YB (R-3m, #166), neutral point defect V(B), simulation box of 28 atoms | HSE | mean density of states in a window of roughly ±0.4 eV centred on EF: 0.572 states/eV per atom
CaLa2As2 (P4/mbm, #127) | GGA-PBEsol | elastic stiffness coefficient c33: 122.4 GPa | elastic stiffness coefficient c44: 41.09 GPa | VRH Poisson's ratio: 0.240 | longitudinal wave velocity of the polycrystalline aggregate: 4.453 km s⁻¹ | polycrystalline shear wave velocity: 2.605 km s⁻¹ | Debye temperature (elastic): 287.7 K
Na2CdSTe (11-20) surface (P3m1, #156), d_slab = 4.6 Å | r2SCAN+SOC (remark: doubtful: it includes the strain energy of another functional's geometry) | E_surf: 0.31 J/m^2
InAu3Sn (Pmmn), (001) surface, 9.8 Å film | r²SCAN | mean distance to the closest neighbouring atom: 2.793 angstrom | extent of the slab's atomic coordinates along the surface normal: 7.338 angstrom | shortest interatomic distance: 2.782 angstrom
FeCoPBr (Pmm2, #25) | rev-vdW-DF2 | formation energy per atom: -0.11 eV atom⁻¹
Sc2Zn2Sn (C2/m) | PET-OMat-S (machine-learned potential) | average volume per atom: 19.5 A^3/atom
Ta8Ir (110) surface (I4/mmm, #139), d_slab = 13.7 Å | HSE (remark: doubtful: it includes the strain energy of another functional's geometry) | E_surf: 2.91 J/m^2
BaSr3Cu2O6 (C2, #5) | LDA (remark: doubtful: it includes the strain energy of another functional's geometry) | Ba2CuO3–Sr2CuO3 mixing energy (Immm endmembers as reference): 20.78 meV/atom